The (11-20) surface of PtCs2Cl3I3 (#160) (thickness t = 12.1 Å) was studied in PBE, where its E_surf equals 0.06 J/m2.
Within PET-OMat-S (machine-learned potential), the neutral Br vacancy in a sheet of cadmium dibromide (Br-rich limit, 36-atom supercell) is found to have a defect formation enthalpy ΔHf of 2.18 eV.
Within PW91, a neutral O interstitial in LiSiNO (#29) (32-atom supercell) is found to have a calculated largest gap near EF of 4.553 eV and a calculated gap between the highest occupied and lowest unoccupied levels of 4.553 eV.
A Cu dopant on a Mg site (site 2 of 2) in Mg2GeSiO6 (#146) (1 out of 8) was studied in PBE, where its total spin magnetic moment of the cell equals 1 μ_B and its largest single-site spin moment (m_max) equals 0.645 μ_B.
Within PBEsol, the (11-20) surface of GaAlN2 (R3m) (4.7 Å film) is found to have an E_surf of 2.27 J/m2.
The (001) surface of sodalite-type magnesium monoxide (thickness t = 6.6 Å) was studied in HSEsol, where its calculated band gap equals 1.61 eV. When bulk MgO (rock-salt, Fm-3m) is measured, the band gap is 7.8 eV (approximate).
An ultrathin sheet of ordered Sc2Se0.5Te2.5 (#8) (2L) was studied in rVV10, where its E_vac − E_CBM equals 4.97 eV.
A sheet of GeCrTe3 (R-3) (2 layers) was studied in HSE06, where its calculated band gap equals 0.90 eV. When bulk GeCrTe3 (R-3) is measured, the band gap is 0.6 eV (indirect, approximate).